Simulation summary

At the r2SCAN level, an O interstitial next to B incorporated on the Si sublattice in zincblende SiGe (an ordered alloy, charge -1, C1 but nearly Cs symmetry, local vibrational mode: the 3rd highest of 6, mainly a stretch of Ge-B) (remark: the structure may be metastable in r2SCAN; less sure, as it changed much with one k-point) shows a Δω_harm (¹¹B→¹⁰B at defect B) of 24.4 1/cm.

At the LAK on r2SCAN geometries level, an O atom (bonded to 3 In and 1 Zn at 2.07 to 2.33 Å) in a-In-Zn-O (cation ratio In:Zn = 1:2) (defect-free quenched configuration #7) (remark: such values missed their lab check; a learned potential made the glass) shows a C_Q(¹⁷O) of -1.32 MHz.

At the harmonic transition-state theory on rev-vdW-DF2 level, CH3C(CH2)CH3(ads) → CH3C(CH2)CH2(ads) + H(ads) on RuAl(110) with mixed Al/Ru termination (remark: this method missed its lab check on barriers) shows a log10(k1/s⁻¹), forward step, T = 200 °C of 10.1, a log10(k1/s⁻¹), forward step, T = 300 °C of 10.6, a log10(k1/s⁻¹), forward step, T = 400 °C of 11.0, a 300 °C reverse rate constant per site at unit coverages, log10(k/s⁻¹) of 5.6 and a base-10 logarithm of the reactive sticking coefficient at 300 °C of 0.0.

At the rev-vdW-DF2 level, the SiCl(CH3)3* fragmentation step giving SiCl(CH3)2* + CH3* on an Ni(111) slab (remark: a lower path, on which other bonds change too, may exist) shows a d(C–Si) at the transition state for the bond being cleaved of 2.08 Å, a rigid-slab imaginary frequency at the first-order saddle point, given as a positive number of 176 1/cm, a Bader charge on the adsorbate in the transition state (net) of -0.05 e and a ZPE correction to the forward barrier of -0.09 eV.

According to DD-PBE0 on HSE06 geometries, Mg on Hf's site in HfO2 (Pca21) (charge -1, spin 1/2, about C1 symmetry, nucleus: O with 2 Hf at 1.99 to 2.07 Å and 1 Mg at 2.15 Å, 2.67 Å from the atom with the most spin) (remark: this charge is never the stable one; the electron may be partly the host's own) has an isotropic part of the ¹⁷O hyperfine tensor of -5.99 MHz, a uniaxial hyperfine constant b of the oxygen-17 nucleus (A∥ = a + 2b) of -7.16 MHz, an eQV_zz/h at the ¹⁷O nucleus of -0.99 MHz and a net spin within the atom's Voronoi cell of 0.040 electrons.

According to HISS, Sr incorporated on the Hf sublattice in HfZrO4 (Pc, No. 7) (μ_tot(q = +1) = 1 μB, μ_tot(q = 0) = 0 μB) (remark: the same atoms are lower as another defect; the host itself traps this carrier about as well; this method missed its lab check) has an ε(1+/0) − Ev of 1.21 eV and a donor ionization energy (1+/0) of 5.29 eV.

According to r2SCAN+rVV10, the short-circuited CoSi2/o-Hf0.5Zr0.5O2/CoSi2 heterostructure (polar Pca2_1 phase, Si-terminated electrodes, all layers (001)-oriented) (8 cation planes thick, ordered alloy, fluorite-type CoSi2 strained to fit the film, abrupt single-domain model, polarization counted from cubic fluorite, with 1/2 O added and 1/2 H added for each outermost cation at its top interface, polarized toward the top interface) (remark: not checked against measurements; the electrode is strained by up to 5.1%; an electrode reconstructed; includes any change in the interface's reconstruction) has a stoichiometric-to-hydroxylated interface energy change, referenced to O2 and H2 at 0 K, uncorrected of -4.09 eV per OH added.

According to r2SCAN+rVV10, a regular Sn-O bond near the interface of amorphous SiO2 on rutile SnO2(101) (0.8 Å into the rutile SnO2 from interface 1, total charge 0, reaction: Sn-O + H2 → Sn-H + H-O) (remark: one path at one site in one model; the bonds that change differ from those named; not checked against measurements) has an IS energy referenced to the separated reactants, neutral site and gas-phase H2 of 1.79 eV, a saddle-point energy relative to the neutral site and H2 at infinite separation of 2.49 eV and an EFS relative to neutral site + H2(g) of 0.95 eV.